Simulation summary

Crystal	Symmetry	Method	Density [g/cm3]	Energy relative to competing phases [meV atom⁻¹]	Cohesive energy Ec [eV/atom]	DOS at EF [per eV per atom]
V5Ni4P4	I4/m, no. 87	r2SCAN	6.74	-19	5.08	0.58